When neutral $\mathrm{v_{O}}$ (next to 3 Mn) in Mn$_{3}$ZnO$_{7}$ [R$\bar{3}$] (pure-element reservoirs, 44-atom supercell) is calculated with HSE06 (remark: not the ground state; doubtful: it includes the strain energy of another functional's geometry), the formation energy is 2.6 eV.
When neutral $\mathrm{Ga_{i}}$ in GaNbTiC [P6$_{3}$mc] (supercell size: 32 atoms) is calculated with HSE06, the density of states N(E) averaged over approximately E$_{F}$ ± 0.4 eV is 0.285 states/eV per atom.
We ran SevenNet-0+D3(BJ) (machine-learned potential) on the ordered Mg$_{0.5}$Cd$_{0.5}$O(001) surface [Pmmn] (12.8-Å-thick slab) and found that its γ$_{surf}$ is 1.5 J m⁻².
When $\mathrm{K_{Sr}}$ in orthorhombic SnSrO$_{3}$ [Pnma] (1 out of 8) is calculated with HSE06, the calculated maximum gap around the Fermi energy is 3.443 eV and the calculated HOMO-LUMO gap is 0.000 eV. In experiments on undoped SnSrO3 (Pnma), the band gap is 3.93 eV.
When VTi$_{2}$Zr$_{2}$C$_{5}$ [R$\bar{3}$m] is calculated with r²SCAN, the density of states N(E) averaged over approximately E$_{F}$ ± 0.4 eV is 0.242 states/eV per atom.
We ran PBEsol on the Ga$_{5}$Ti$_{2}$(100) surface [P4/mbm] (18.1-Å-thick slab) and found that its density of states N(E) averaged over approximately E$_{F}$ ± 0.2 eV is 0.749 states/eV per atom.
When $\mathrm{In_{V}}$ in cubic V$_{2}$HfO$_{7}$ [Pa$\bar{3}$] (1 out of 8) is calculated with MVS, the cell spin magnetic moment is 1.982 μ_B and the highest spin moment of any atom is 0.451 μ_B.
We ran LDA on $\mathrm{Pb_{Si}}$ in Ni$_{2}$NpSi$_{2}$ [I4/mmm] (1 out of 16) (remark: doubtful: it includes the strain energy of another functional's geometry) and found that its energy of substitution is 2.6 eV.
When Cu$_{3}$Ni$_{2}$Pt [P$\bar{6}$m2] is calculated with HSE06, the density of states N(E) averaged over approximately E$_{F}$ ± 0.2 eV is 0.440 states/eV per atom.
We ran PBEsol on the (100) surface of Rh4Ni3Ge [I4/mmm] (5.7 Å film) and found that its electron work function is 5.1 eV.
When the (11-20) surface of FrYO2 [P63/mmc] (7.1 Å film) is calculated with r²SCAN, the average nearest-neighbor distance is 2.367 angstrom, the vertical distance between the film's topmost and bottommost nuclei is 7.131 angstrom and the min. internuclear distance is 2.105 angstrom.
When neutral $\mathrm{v_{Mo}}$ in MoZrHfN$_{3}$ [P$\bar{6}$m2] (pure-element reservoirs, 48-atom supercell) is calculated with MS-B86bl (remark: doubtful: it includes the strain energy of another functional's geometry), the formation energy is 0.0 eV.
We ran rVV10 on ordered Mo$_{0.75}$W$_{0.25}$Se$_{0.25}$S$_{1.75}$ [Cm] and found that its volume is 19 Å³ per atom.
When $\mathrm{Mg_{Hf}}$ (15-fold site) in Hf$_{5}$Si$_{3}$ [P6$_{3}$/mcm] (1 out of 20) is calculated with MACE-MPA-0 (machine-learned potential), the energy of substitution is 1.4 eV.
We ran SevenNet-l3i5 (machine-learned potential) on $\mathrm{Zn_{Ga}}$ (site 3 of 3) in Ga$_{3}$La [C2/m] (1 out of 24) and found that its energy of substitution is 0.1 eV.
When the PtMnBaO$_{6}$(11$\bar{2}$0) surface [P312] (10.2-Å-thick slab) is calculated with HISS, the net spin moment is 0.1 Bohr magnetons per atom.